Compound, Symmetry, Theory, Remark, Result
trigonal Be2AsI, "P3m1, trigonal", DFT-LDA, -, hole mass (harmonic mean over directions) 0.411 m_e; shear modulus (Hill average) 23.62 GPa; Young's modulus (Hill average) 59.03 GPa; elastic constant C11 134.3 GPa; elastic constant C12 44.93 GPa
Al2ScInN4, P2/m, r2SCAN meta-GGA, doubtful, hole mass (harmonic mean over directions) 0.576 m_e